DFT results

We ran r2SCAN meta-GGA on Ga substituting for Al in Cr2AlB2 [Cmmm] (under +1% of biaxial strain in the (100) plane (on the ordered crystal's own axes), 1 in 5) and found that its electronic density of states near the Fermi level (within about 0.4 eV) is 0.532 states/eV per atom.

We ran r2SCAN+SOC on VW2N3 [Amm2, no. 38] and found that its electronic density of states near the Fermi level (within about 0.4 eV) is 0.480 states/eV per atom.

We ran DFT (PBE) on an ultrathin sheet of Sn2Te3Se and found that its electronic density of states near the Fermi level (within about 0.4 eV) is 0.361 states/eV per atom.

We ran r2SCAN meta-GGA on V2CoNiGe2 [P-4m2] (remark: doubtful) and found that its electronic density of states near the Fermi level (within about 0.4 eV) is 0.486 states/eV per atom and its spin polarization near the Fermi level is 83.97 %.

When a neutral silicon self-interstitial in BaSi2 [P6/mmm, no. 191] (36 atoms per supercell) is calculated with r2SCAN+D3(BJ), the electronic density of states near the Fermi level (within about 0.4 eV) is 0.492 states/eV per atom.

We ran DFT (PBEsol) on an ultrathin sheet of TiSe2 and found that its electronic density of states near the Fermi level (within about 0.4 eV) is 0.348 states/eV per atom.

When a neutral aluminum antisite on the yttrium site in YRu3AlSi [P-6m2, no. 187] (36 atoms per supercell) is calculated with r2SCAN meta-GGA, the electronic density of states near the Fermi level (within about 0.4 eV) is 0.818 states/eV per atom.

We ran r2SCAN+rVV10 on a bismuth-for-tantalum substitution in TaMoS2Se2 [P-6m2, no. 187] (1 out of 4) and found that its electronic density of states near the Fermi level (within about 0.4 eV) is 0.229 states/eV per atom.